DFT results

## AlAs, O_As defect, charge -1, Cs symmetry, local vibrational mode: the 6th highest of 8, in a phonon gap
r²SCAN results
proportion of the vibrational mode's kinetic energy localised on the oxygen of the defect: 0.43
mode kinetic energy fraction on the larger contributor of 2 nearby As atoms: 0.06
fractional contribution of a nearby arsenic atom to the kinetic energy of the mode (lesser of 2 such contributions): 0.06
fraction of the mode's kinetic energy on an Al atom 1.85 Å from the defect's O (larger fraction of 2 such atoms): 0.04
fractional contribution to the mode's kinetic energy from the smaller contributor of 2 aluminum atoms 1.85 Å from the defect's oxygen: 0.04
vibration angle of the defect's O atom from a ⟨110⟩ direction: 5 deg